Computed values

Q: What does LC-ωPBE-D3(BJ)/SMD//B3LYP-D4 give for Zr–O bond cleavage in Zr(OH)3-OZr(OH)3 (a cluster model of ZrO2) by OH⁻ in aqueous solution (hydrolytic pathway, 1 M etchant, 6 added explicit waters) (remark: this method missed its lab check; the change with temperature is unreliable; the metal has fewer neighbors than in many solids, so may react far more easily than its film; the metal may hold too few waters; ωB97M-V's barriers on metals are below measured ones; forms with a further bridge, which can be much lower, were left out)?
A: The log10 of the Eyring rate constant per bond (s⁻¹) at 80 °C and 1 M etchant is 6.4.

Q: What does LC-ωPBE-D3(BJ)/SMD//B3LYP-D4 give for the Si-C bond of SiF3-CH2Cl cleaved by water in aqueous solution (a cluster model of an as-made or plasma-treated low-k film) (associative route in pure H₂O, 3 explicit waters in addition to the reactants) (remark: this method missed its lab check; the change with temperature is unreliable)?
A: The decadic logarithm of the Eyring–Polanyi rate per bond in s⁻¹ at 80 °C in neat water is -9.0 and the decadic logarithm of the Eyring–Polanyi rate per bond in s⁻¹ at 160 °C in neat water is -6.4.

Task: estimate the LC-ωPBE-D3(BJ)/SMD//B3LYP-D4 result for the Si–O bond-breaking reaction of the OH⁻ anion with the gallium silicate cluster SiF3-OGa(OH)2(H2O) in water (associative attack at 1 molar etchant, with 3 more water molecules included explicitly) (remark: this method missed its lab check; the change with temperature is unreliable; the vibrations don't confirm a saddle; the metal has fewer neighbors than in many solids, so may react far more easily than its film; the metal may hold too few waters; forms with a further bridge, which can be much lower, were left out).
Answer: log10 of the Eyring rate constant per bond (s⁻¹) at 80 °C and 1 M etchant 7.7

Q: What does PBE0-D3(BJ)/SMD//B3LYP-D4 give for Al–N bond cleavage in Al(NH2)2(NH3)-NHAl(NH2)2(NH3) (a cluster model of AlN) by OH⁻ in aqueous solution (hydrolytic pathway, 1 M etchant, 3 added explicit waters) (remark: this method missed its lab check; the change with temperature is unreliable; a structure keeps a stray imaginary mode; the metal has fewer neighbors than in many solids, so may react far more easily than its film; the metal may hold too few waters; ωB97M-V's barriers on metals are below measured ones; forms with a further bridge, which can be much lower, were left out)?
A: The log10 of the Eyring rate constant per bond (s⁻¹) at 80 °C and 1 M etchant is 7.7.

Q: What does r²SCAN-D4/SMD//B3LYP-D4 give for the aqueous reaction of HF with SiF3–NHSiH3 (a molecular model of silicon nitride) to cleave the Si–N linkage (associative attack at 1 molar etchant, with 6 more water molecules included explicitly) (remark: this method missed its lab check; the change with temperature is unreliable; ωB97M-V's Si-N barriers are far below those from measured etch rates)?
A: The log10 of the Eyring rate constant per bond (s⁻¹) at 80 °C and 1 M etchant is 6.9.

Task: estimate the ωB97M-V/C-PCM//B3LYP-D4 result for the HO2⁻-mediated cleavage of the Si-N bond of the silicon nitride cluster model Si(OH)F2-NHSiH3 in water, the O-O bond of HO2⁻ staying intact (associative attack at 1 molar etchant, with 3 more water molecules included explicitly) (remark: this method missed its lab check; the change with temperature is unreliable; a deeper minimum may come first, from which it would be higher; ωB97M-V's Si-N barriers are far below those from measured etch rates).
Answer: log10 of the Eyring rate constant per bond (s⁻¹) at 80 °C and 1 M etchant 6.2

Q: What does ωB97M-V/C-PCM//B3LYP-D4 give for Zr–O bond cleavage by F⁻ in the zirconium silicate cluster model Zr(OH)3-OSi(OH)3 in aqueous solution (3 extra explicit H2O, [etchant] = 1 M, incoming ligand coordinates to the metal first) (remark: this method missed its lab check; the metal has fewer neighbors than in many solids, so may react far more easily than its film; the metal may hold too few waters; ωB97M-V's barriers on metals are below measured ones; forms with a further bridge, which can be much lower, were left out)?
A: The log10 of the Eyring rate constant per bond (s⁻¹) at 25 °C and 1 M etchant is 3.1.

Q: What does PBE0-D3(BJ)/SMD//B3LYP-D4 give for Si-O bond breaking by H3PO4(aq) in SiO2 modeled as a Si(OH)3-OSiH3 cluster (1 extra explicit H2O, etchant concentration 1 mol/L, stepwise via adduct) (remark: this method missed its lab check; the change with temperature is unreliable)?
A: The log10 of the Eyring rate constant per bond (s⁻¹) at 80 °C and 1 M etchant is 0.5 and the log10 of the Eyring rate constant per bond (s⁻¹) at 160 °C and 1 M etchant is 0.7.

Q: What does LC-ωPBE-D3(BJ)/SMD//B3LYP-D4 give for Si–O bond cleavage in SiF3-OHf(OH)3 (hafnium silicate cluster model) by HF with H3O⁺ in aqueous solution (associative mechanism, 3 additional explicit waters, preformed etchant complex at 1 mol/L) (remark: this method missed its lab check; the change with temperature is unreliable; the metal has fewer neighbors than in many solids, so may react far more easily than its film; the metal may hold too few waters; forms with a further bridge, which can be much lower, were left out)?
A: The base-10 logarithm of the per-bond Eyring rate in s⁻¹ at 80 °C and a pre-associated etchant concentration of 1 mol L⁻¹ is 6.7.

Q: What does ωB97M-V/C-PCM//B3LYP-D4 give for the aqueous cleavage of the Si-O bond of Si(OH)3-OAs(OH)2 (a cluster model of arsenic-doped oxide) by HF with HCl (3 further explicit waters, etchant at 1 mol/L, its parts already together, associative path) (remark: this method missed its lab check; the change with temperature is unreliable)?
A: The base-10 logarithm of the per-bond Eyring rate in s⁻¹ at 80 °C and a pre-associated etchant concentration of 1 mol L⁻¹ is 5.4.

Q: What does r²SCAN-D4/SMD//B3LYP-D4 give for the aqueous cleavage of the Si-O bond of Si(CH3)(OH)2-OSiH3 (a cluster model of a low-k organosilicate) by HF (1 further explicit water, etchant at 1 mol/L, associative path) (remark: this method missed its lab check; the change with temperature is unreliable)?
A: The log10 of the Eyring rate constant per bond (s⁻¹) at 80 °C and 1 M etchant is 0.0.

Q: What does LC-ωPBE-D3(BJ)/SMD//B3LYP-D4 give for the aqueous cleavage of the Si-Si bond of SiH(OSiH3)(SiH3)-SiH3 (a cluster model of silicon's native oxide) by HF2⁻ with NH4⁺ (3 further explicit waters, etchant at 1 mol/L, its parts already together, associative path) (remark: this method missed its lab check; the change with temperature is unreliable; B3LYP-D4 and ωB97M-V disagree, so the saddle may be misplaced)?
A: The base-10 logarithm of the per-bond Eyring rate in s⁻¹ at 80 °C and a pre-associated etchant concentration of 1 mol L⁻¹ is -2.9.